Simulation summary

1. [MoO2(OH)(H2O)3]+ in water, oct., spin mult. 1: B3LYP-D4/C-PCM with 12 explicit outer waters mean bond length from Mo to oxo 1.710 Å, mean bond length from Mo to hydroxide 1.865 Å, mean bond length from Mo to water 2.211 Å, mean number of hydrogen bonds donated to the outer waters 7, mean number of hydrogen bonds accepted from the outer waters 2.3